{"compound": "brookite TiO2", "space_group": "Pbca", "system": "Zr substituting for Ti, 1 in 16", "method": "HSE06", "calculated largest energy gap near the Fermi level [eV]": 3.941, "calculated gap between the highest occupied and lowest unoccupied levels [eV]": 3.941, "measured": "undoped TiO2 (brookite, Pbca): band gap 2.96 eV"}
{"compound": "H4NF-I", "system": "C dopant on a N site (C(N)), on 1 of 6 sublattice sites", "method": "PBE0@PBE", "calculated largest energy gap near the Fermi level [eV]": 4.508, "calculated gap between the highest occupied and lowest unoccupied levels [eV]": 4.508, "net magnetic moment of the simulation cell (spin only) [μB]": 1, "maximum site-projected spin moment [μB]": 0.262}